First-principles data

the gas-phase dissociation CF3SH → CF2SH + F, parent molecule: trifluoromethanethiol | CCSD(T)//ωB97X-D3(BJ) (remark: not checked against measurements) | ΔE_diss(0 K) 5.18 eV
gas-phase dissociation Sn(tBu)(NMe2)3 → Sn(NMe2)3 + tBu | ωB97M-V//ωB97X-D3(BJ) (remark: not checked against measurements) | ΔE_diss(0 K) 2.29 eV
gas-phase dissociation BH3(NCMe) → BH3 + MeCN, NCMe: acetonitrile | PBE0-D3(BJ)//ωB97X-D3(BJ) (remark: not checked against measurements) | ΔE_diss(0 K) 1.05 eV
the gas-phase dissociation HfFCl → HfF + Cl | ωB97M-V//ωB97X-D3(BJ) (remark: not checked against measurements) | ΔE_diss(0 K) 5.02 eV
the gas-phase dissociation GaMe(OH) → GaMe + OH | B2GP-PLYP-D3(BJ)//ωB97X-D3(BJ) (remark: not checked against measurements) | ΔE_diss(0 K) 2.94 eV
loss of CF3 from Mg(CF3)Cl to give MgCl in the gas phase | PBE0-D3(BJ)//ωB97X-D3(BJ) (remark: not checked against measurements) | ΔE_diss(0 K) 2.54 eV
CClBr → CBr + Cl (gas phase) | B2GP-PLYP-D3(BJ)//ωB97X-D3(BJ) (remark: not checked against measurements) | ΔE_diss(0 K) 3.29 eV
gas-phase dissociation GaMe(nBu) → GaMe + nBu | ωB97M-V//ωB97X-D3(BJ) (remark: not checked against measurements) | ΔE_diss(0 K) 1.19 eV
the gas-phase dissociation SiF2BrI → SiF2I + Br | B2GP-PLYP-D3(BJ)//ωB97X-D3(BJ) (remark: not checked against measurements) | ΔE_diss(0 K) 3.95 eV
CuBr2 → CuBr + Br (gas phase) | ωB97M-V//ωB97X-D3(BJ) (remark: not checked against measurements; the double hybrid and the other functionals disagree) | ΔE_diss(0 K) 1.97 eV
the gas-phase dissociation HfCl3(OiPr) → HfCl3 + OiPr | ωB97M-V//ωB97X-D3(BJ) (remark: not checked against measurements) | ΔE_diss(0 K) 5.46 eV
the gas-phase dissociation GeCl3(Me-amd) → GeCl2(Me-amd) + Cl, Me-amd: N,N'-dimethylacetamidinato | r²SCAN-D4//ωB97X-D3(BJ) (remark: not checked against measurements) | ΔE_diss(0 K) 3.66 eV
gas-phase dissociation PH2(vinyl) → PH2 + C2H3 | ωB97M-V//ωB97X-D3(BJ) (remark: not checked against measurements) | ΔE_diss(0 K) 3.47 eV
gas-phase dissociation AlCpH → AlH + Cp | r²SCAN-D4//ωB97X-D3(BJ) (remark: not checked against measurements) | ΔE_diss(0 K) 2.39 eV
loss of NSi2H6 from SiH(NSi2H6) to give SiH in the gas phase | r²SCAN-D4//ωB97X-D3(BJ) (remark: not checked against measurements) | ΔE_diss(0 K) 4.39 eV
CHF2Br → CHFBr + F (gas phase) | r²SCAN-D4//ωB97X-D3(BJ) (remark: not checked against measurements) | ΔE_diss(0 K) 4.90 eV
gas-phase dissociation Cu(OH)(dmap) → Cu(dmap) + OH, dmap: 1-dimethylamino-2-propoxo | B2GP-PLYP-D3(BJ)//ωB97X-D3(BJ) (remark: not checked against measurements) | ΔE_diss(0 K) 2.74 eV
the gas-phase dissociation MoO2Me → MoO2 + CH3 | ωB97M-V//ωB97X-D3(BJ) (remark: not checked against measurements) | ΔE_diss(0 K) 3.00 eV
gas-phase dissociation Nb(NtBu)Br → NbBr + NtBu | B2GP-PLYP-D3(BJ)//ωB97X-D3(BJ) (remark: not checked against measurements) | ΔE_diss(0 K) 5.82 eV
gas-phase dissociation Nb(NtBu)(OH)2 → Nb(NtBu)(OH) + OH | r²SCAN-D4//ωB97X-D3(BJ) (remark: not checked against measurements; a ground state's spin is unsure) | ΔE_diss(0 K) 5.28 eV
the gas-phase dissociation Et2S → CH3CH2SCH2 + CH3, parent molecule: diethyl sulfide | PBE0-D3(BJ)//ωB97X-D3(BJ) (remark: not checked against measurements) | ΔE_diss(0 K) 3.35 eV
gas-phase fragmentation of Ru(CO) into atomic ruthenium and CO | r²SCAN-D4//ωB97X-D3(BJ) (remark: not checked against measurements; an atom's spin-orbit lowering may be too small) | ΔE_diss(0 K) 2.42 eV
SeO2(OH) → SeO(OH) + O (gas phase) | B2GP-PLYP-D3(BJ)//ωB97X-D3(BJ) (remark: not checked against measurements) | ΔE_diss(0 K) 2.44 eV
the gas-phase dissociation VO(OMe)3 → V(OMe)3 + O | B2GP-PLYP-D3(BJ)//ωB97X-D3(BJ) (remark: not checked against measurements) | ΔE_diss(0 K) 6.98 eV
the gas-phase dissociation SF2Cl → SF2 + Cl | CCSD(T)//ωB97X-D3(BJ) (remark: not checked against measurements) | ΔE_diss(0 K) 0.95 eV
TaCl4(O2CH) → TaCl3(O2CH) + Cl (gas phase) | ωB97M-V//ωB97X-D3(BJ) (remark: not checked against measurements) | ΔE_diss(0 K) 3.75 eV
gas-phase dissociation MoCpMe(CO) → MoCp(CO) + CH3 | PBE0-D3(BJ)//ωB97X-D3(BJ) (remark: not checked against measurements; a ground state's spin is unsure) | ΔE_diss(0 K) 2.39 eV
SiH2Br → SiH2 + Br (gas phase) | B2GP-PLYP-D3(BJ)//ωB97X-D3(BJ) (remark: not checked against measurements) | ΔE_diss(0 K) 3.05 eV
H2CS → CH2 + S (gas phase) | PBE0-D3(BJ)//ωB97X-D3(BJ) (remark: not checked against measurements) | ΔE_diss(0 K) 5.47 eV
ReO2Cl → ReOCl + O (gas phase) | B2GP-PLYP-D3(BJ)//ωB97X-D3(BJ) (remark: not checked against measurements) | ΔE_diss(0 K) 7.02 eV
SnFCl → SnF + Cl (gas phase) | PBE0-D3(BJ)//ωB97X-D3(BJ) (remark: not checked against measurements) | ΔE_diss(0 K) 4.03 eV
gas-phase dissociation Ta(NtBu)H2 → Ta(NtBu)H + H | B2GP-PLYP-D3(BJ)//ωB97X-D3(BJ) (remark: not checked against measurements; a ground state's spin is unsure; lacks the spin-orbit correction) | ΔE_diss(0 K) 3.30 eV